DFT results

Within r²SCAN ΔSCF, an O atom (neighbours Ga at 1.84 Å (which has 4 O), In at 2.11 Å (5 O), In at 2.12 Å (4 O); 2.98 Å from the defect) at an O vacancy (charge +2; the missing O was bonded to 2 In and 2 Zn; nearest metals Zn at 2.3 Å, In at 2.5 Å, Zn at 3.1 Å, Ga at 3.3 Å and In at 3.3 Å) in a-InGaZnO4 (low density, 5.24 g/cc) (remark: not checked against measurements; a learned potential made the glass; without the cell's charged background, about 0.2 eV higher per unit of positive charge) is found to have a core-level O 1s binding-energy shift (relative to its element's mean in the defect-free film) of 0.76 eV. Within HSE06 ΔSCF on r²SCAN+rVV10 geometries, an O atom (in C5HF6O2; bonded to C) of reacted hexafluoroacetylacetone (enol) (split into C5HF6O2 (on Si) and H (on O)) on dehydrated a-SiO2 (strained, exposed Si sites, 1.4 free OH nm⁻²) (surface concentration Γ = 0.69 nm⁻²) (remark: not checked against measurements; one small patch, and a learned potential made the glass; the surface is metastable, as it has a lower form; other products may be lower) is found to have a core-level O 1s binding-energy shift (relative to O bonded to C in gaseous Hhfac) of -0.99 eV.